First-principles data

When Ni9PtCo2 (P-3m1) is calculated with PBE, the enthalpy of formation is 0.0 eV/atom.
We ran PBEsol on Cd4TeSe3 (P-43m) and found that its enthalpy of formation is -0.5 eV/atom.
We ran PBE on SiGe2N4 (Imma) (remark: doubtful: it includes the strain energy of another functional's geometry) and found that its enthalpy of formation is -0.3 eV/atom.
When AlZr2Sb (Pmn21) is calculated with r2SCAN (remark: doubtful: it includes the strain energy of another functional's geometry), the enthalpy of formation is -0.6 eV/atom.
When HfSiO4 (I41/amd) is calculated with PBE (remark: doubtful: it includes the strain energy of another functional's geometry), the enthalpy of formation is -3.2 eV/atom. Experimentally, it has a formation enthalpy of -2050.6 kJ/mol (hafnon (zircon structure), 298 K, drop solution calorimetry).
We ran r²SCAN+SOC on Zr3C2N (P6322) (remark: doubtful: it includes the strain energy of another functional's geometry) and found that its enthalpy of formation is -1.2 eV/atom.
We ran LDA on InAl3AsSb3 (R3m) and found that its enthalpy of formation is -0.2 eV/atom.
When GaAlN2 (P-4m2) is calculated with r2SCAN, the enthalpy of formation is -1.1 eV/atom.
We ran PBEsol on Al6Sb5P (Cm) (remark: doubtful: it includes the strain energy of another functional's geometry) and found that its enthalpy of formation is -0.2 eV/atom.
We ran PBE on SnGeCSi9 (Cm) (remark: doubtful: it includes the strain energy of another functional's geometry) and found that its enthalpy of formation is 0.2 eV/atom.
When AlNiRuTi (P4mm) is calculated with SevenNet-l3i5 (machine-learned potential), the enthalpy of formation is -0.6 eV/atom.
We ran PBEsol on Ti2ZrN3 (Immm) and found that its enthalpy of formation is -1.9 eV/atom.
When SbBr3 (C2/m) is calculated with SevenNet-0+D3(BJ) (machine-learned potential), the enthalpy of formation is -0.9 eV/atom. In experiments on SbBr3 (phase not stated), the formation enthalpy is -62.1 kcal/mol, or -0.673 eV/atom (298 K).
When Ta2O5 (Cmmm) is calculated with PBE (remark: doubtful: it includes the strain energy of another functional's geometry), the enthalpy of formation is -2.8 eV/atom. In the lab, Ta2O5 (phase not stated) shows a formation enthalpy of -488.8 kcal/mol (298 K, combustion calorimetry).
We ran PET-OMAD-S (machine-learned potential) on CdGeN2 (P3m1) and found that its enthalpy of formation is 0.2 eV/atom.
When NbTa3P4 (C2) is calculated with PET-MAD-S 1.6+D3(BJ) (machine-learned potential), the enthalpy of formation is -1.1 eV/atom.
We ran PBE on Al5GaPSb4As (Pm) and found that its enthalpy of formation is -0.3 eV/atom.
When W3HfO8 (Pmmm) is calculated with r2SCAN (remark: doubtful: it includes the strain energy of another functional's geometry), the enthalpy of formation is -2.3 eV/atom.
When Rb2N2O3S3 (Pm) is calculated with LDA (remark: doubtful: it includes the strain energy of another functional's geometry), the enthalpy of formation is -0.7 eV/atom.
When CuFe3 (Pm-3m) is calculated with PET-OMat-S (machine-learned potential), the enthalpy of formation is 0.1 eV/atom.
We ran MACE-MPA-0 (machine-learned potential) on SnCeSr2O6 (P4/mmm) and found that its enthalpy of formation is -2.8 eV/atom.
We ran LDA on Sn2Pb5S4Se3 (Imm2) (remark: doubtful: it includes the strain energy of another functional's geometry) and found that its enthalpy of formation is -0.5 eV/atom.
When Ag5Na3Se4 (P-43m) is calculated with LAK, the enthalpy of formation is -0.6 eV/atom.
We ran SevenNet-0 (machine-learned potential) on Li2H4O2BrCl (P21/m) and found that its enthalpy of formation is -1.4 eV/atom.